First-principles data

According to r2SCAN+U, SnCr<sub>2</sub>TeO<sub>8</sub> (space group Cmmm, no. 65) has a theoretical band-gap energy of 1.4 eV.
According to r2SCAN+DMFT at 600 K with a fixed double counting, paramagnetic, with an assumed rate for phonons, GaFeMn (space group P6<sub>3</sub>/mmc, no. 194) (double counting: fixed, bands: r2scan, kelvin: 600) has a ρ(T = 600 K) calculated within DMFT of 144 μΩ-cm and a thermopower at 600 K from DMFT of -7.4 μV K⁻¹.
According to r2SCAN+rVV10, Ga<sub>2</sub>ZnGeN<sub>4</sub> (space group Pmn2<sub>1</sub>, no. 31) has a heat of formation of -0.5 eV atom⁻¹.
According to HSE06, SrZn2As2 (space group P-3m1) (temperature: 300, grain: 1) has a HSE06 BTE lattice thermal conductivity κ<sub>L</sub> in the best-conducting direction at 300 K of 5.11 W m-1 K-1, an average isotopically pure lattice thermal conductivity at 300 K (BTE, HSE06) of 4.55 W m-1 K-1, a relative contribution of four-phonon processes to the scattering of heat-carrying modes at 300 K, from the Boltzmann transport equation with HSE06 of 6.4 %, a mean free path above which phonons carry half of the heat at 300 K (Boltzmann transport, HSE06) of 40.6 nm, a phonon thermal conductivity along a at 300 K from the BTE with HSE06 force constants of 5.11 W m-1 K-1 and a HSE06 phonon thermal conductivity in the b direction at 300 K from Boltzmann transport theory of 5.11 W m-1 K-1.
According to r2SCAN, a (100)-oriented surface of NiHf<sub>2</sub> (space group I4/mcm, no. 140) (spin-restricted) has a surface formation energy of 2.1 J/m2.
At the linear response in PBEsol level, NbO (space group Pm-3m) shows a λ<sub>ep</sub> of 0.47.
According to r2SCAN, ReCr<sub>8</sub> (space group I4/mmm, no. 139) has a volume per atom of 13 Å³ per atom.
At the r2SCAN level, a (110)-oriented surface of IrHf<sub>3</sub> (space group I-42m, no. 121) shows a surface formation energy of 1.8 J/m2.